Calculated properties

F-decorated hcp Ru (10 6̄ 4̄ 1)/(8 6̄ 2̄ 9̄) 70° asymmetric GB, lowest-lying configuration found, 1.99 solute atoms nm⁻² by PBEsol (remark: not checked against measurements; the solute changed the boundary's structure) -> average segregation energy per solute atom, referenced to the solute's most stable site in bulk Ru (negative = bound) -3.20 eV